Calculations on a neutral Se-on-Te antisite ($\mathrm{Se_{Te}}$) in ordered PbSe$_{0.75}$Te$_{0.25}$ [I4/mmm, No. 139] (32-atom supercell, elemental reference states) with PBEsol yield a formation energy E$_f$ of -0.51 eV.
Calculations on a neutral Te vacancy ($\mathrm{V_{Te}}$) (next to 2 Hf and 1 Ta) in Hf$_2$Se$_3$TaTe$_3$ [Cm, No. 8] (27-atom supercell, elemental reference states) with r2SCAN (remark: doubtful: it includes the strain energy of another functional's geometry) yield a formation energy E$_f$ of 2.62 eV.
With MACE-MPA-0 (machine-learned potential), we obtain for a neutral S vacancy ($\mathrm{V_{S}}$) (next to 1 Al, 2 Cd and 1 Cu) in AlCdCuS$_3$ [Cm, No. 8] (36-atom supercell, elemental reference states) a formation energy E$_f$ of 2.41 eV.
Calculations on a neutral P vacancy ($\mathrm{V_{P}}$) (site 1 of 5) in Al$_3$Ga$_3$P$_5$Sb [P3m1, No. 156] (36-atom supercell, elemental reference states) with LDA (remark: doubtful: it includes the strain energy of another functional's geometry) yield a formation energy E$_f$ of 4.11 eV.
Calculations on a neutral Mo vacancy (site 1 of 2) in Nb2Mo3N5 [P-6m2] (40-atom cell, from the pure elements) with r2SCAN+SOC (remark: doubtful: it includes the strain energy of another functional's geometry) yield a formation energy E$_f$ of -0.18 eV.
Calculations on a neutral Sc-on-Y antisite ($\mathrm{Sc_{Y}}$) (site 1 of 4) in ordered Y$_3$Sc$_{0.5}$Al$_{0.5}$N$_4$ [P2/m, No. 10] (32-atom supercell, elemental reference states) with r2SCAN yield a formation energy E$_f$ of -0.39 eV.
With PET-MAD-S 1.6 (machine-learned potential), we obtain for a neutral He interstitial in Rb2NbCl6 [Fm-3m] (36-atom cell, from the pure elements) a formation energy E$_f$ of 0.48 eV.
Calculations on a neutral Fe-on-Hf antisite ($\mathrm{Fe_{Hf}}$) (8-fold site) in FeHf$_4$Zn$_3$ [P4/mmm, No. 123] (32-atom supercell, elemental reference states) with r2SCAN (remark: doubtful: it includes the strain energy of another functional's geometry) yield a formation energy E$_f$ of 2.02 eV.